{"compound": "AuBiSr", "space_group": "F-43m", "system": "(110) surface plane, t_film = 10.0 Å", "method": "PET-OMat-S (machine-learned potential)", "surface energy [J/m^2]": 0.5}
{"compound": "Fe4Pt4Ni", "space_group": "I4/mmm", "system": "(100) surface, 4.0 Å film", "method": "PBEsol+SOC", "magnetic moment [μB/atom]": 1.6}